{"formula": "W2Mo2SSe7", "sg": "P3m1", "xc": "r2SCAN+rVV10", "lattice constant a [Å]": 3.290, "lattice constant c [Å]": 26.09, "density [g/cm³]": 7.769, "mean distance to the nearest neighbour [Å]": 2.513, "shortest distance from S to its first shell of neighbours [Å]": 2.425, "longest distance from S to its first shell of neighbours [Å]": 2.425}
{"formula": "tetragonal Co₃AgAl₄", "sg": "P4/mmm", "case": "P = 6 GPa", "xc": "r²SCAN", "lattice constant a [Å]": 2.789, "lattice constant c [Å]": 12.40, "density [g/cm³]": 6.757, "mean distance to the nearest neighbour [Å]": 2.463, "shortest distance from Co to its first shell of neighbours [Å]": 2.411, "longest distance from Co to its first shell of neighbours [Å]": 2.438}